First-principles data

Formula & Symmetry & System & Functional & Remark & Result \\
\hline
C$_4$NbTa$_5$ & P4/m & - & HSE & - & lowest zone-center optical phonon frequency (negative if imaginary) 74.95 cm^-1 \\
In$_2$Pd & I4/mcm & - & SevenNet-l3i5 (machine-learned potential) & - & G$_{VRH}$ 15.88 GPa; polycrystalline Young's modulus (Hill) 44.08 GPa; elastic stiffness constant C$_{11}$ 94.98 GPa; elastic stiffness constant C$_{12}$ 69.77 GPa; elastic stiffness constant C$_{13}$ 48.58 GPa; elastic stiffness constant C$_{33}$ 78.93 GPa \\
wurtzite BeSe & P63mc & +3% biaxial strain in the (11-20) plane & WC & - & volume 18 Å³ per atom \\
Li$_3$PSSe$_3$ & Cm & - & GGA-PBEsol & - & calculated lowest direct band-gap energy E$_{dir}$ 2.077 eV \\
Br$_6$Mo & R$\bar{3}$ & - & r2SCAN+rVV10 & - & lattice parameter a 6.327 angstrom; unit-cell parameter c 17.29 angstrom; crystal density 4.782 g cm⁻³; average nearest-neighbour interatomic distance 2.464 angstrom; d$_{min}$(Mo–first shell) 2.464 angstrom; distance from Mo to its farthest first-shell neighbor 2.464 angstrom \\
Ga$_2$SSe$_2$ & I4$_1$md & - & r2SCAN+D4 & - & direction-averaged hole mass m$_h$ (harmonic mean) 0.450 m₀ \\
Ir$_4$NiSi$_2$ & R$\bar{3}$m & - & LAK & - & DOS near E$_F$ (about ±0.2 eV) 0.548 states/eV per atom \\
CdS$_3$TeZn$_3$ & Amm2 & - & PET-MAD-S 1.6 (machine-learned potential) & - & transverse acoustic velocity v$_T$ in polycrystalline form 2.244 km s⁻¹; Θ$_D$ (elastic) 262.6 K \\
alpha-cristobalite-like CO$_2$ & P4$_1$2$_1$2 & - & r²SCAN & - & E$_{form}$ -0.9 eV per atom \\
AlO$_3$Si & P$\bar{3}$1m & - & PET-MAD-S 1.6 (machine-learned potential) & - & G$_{VRH}$ 91.88 GPa; polycrystalline Young's modulus (Hill) 231.6 GPa; elastic stiffness constant C$_{11}$ 372.8 GPa; elastic stiffness constant C$_{12}$ 97.47 GPa; elastic stiffness constant C$_{13}$ 71.41 GPa; elastic stiffness constant C$_{33}$ 254.6 GPa \\
Mg6PtIn2 & P-62m & - & r²SCAN & - & crystal density 4.977 g cm⁻³; average nearest-neighbour interatomic distance 2.822 angstrom; lattice parameter a 7.993 angstrom; unit-cell parameter c 3.441 angstrom; avg. NN distance at the Pt site (11 neighbors) 2.867 angstrom \\
DyGeMn$_2$Si & I4mm & lattice fixed to that of LaMn$_2$GeSi & SevenNet-0 (machine-learned potential) & without LO-TO splitting & highest-frequency Γ mode without LO–TO splitting 308 cm^-1 \\